Computed values

compound & symmetry & measured & method & result \\
\hline
LuScNi$_{2}$Ga$_{4}$ & Amm2 & - & r²SCAN & density 8.113 g/cm3; average nearest-neighbor distance ⟨d$_{NN}$⟩ 2.514 angstrom; unit-cell parameter a 6.470 angstrom; lattice parameter b 4.038 angstrom; unit cell dimension c 9.655 angstrom; average distance from Sc to its 13 nearest neighbors 2.977 angstrom \\
lead metastannate & I4/mcm & PbSnO3 (phase not stated): density 8.1 g/cm³ & HSE & density 9.238 g/cm3; average nearest-neighbor distance ⟨d$_{NN}$⟩ 2.171 angstrom; unit-cell parameter a 5.707 angstrom; unit cell dimension c 8.255 angstrom; average distance from Pb to its 8 nearest neighbors 2.742 angstrom \\